DFT results

1. vacuum-separated ZrO<sub>2</sub> (001) slab containing 6 cation layers and constructed from the monoclinic structure (space group P21/c), 2×1 cell, bare, doped with 1 Ti for Zr per 54 Å² cell, dopants in the outermost cation layer: one-shot HSE06 on r2SCAN+rVV10 orbitals and geometries (remark: the same calculation in r2SCAN+rVV10 missed its lab check) dopant segregation energy from the center of the film (negative when segregation is favored) -0.887 eV per Ti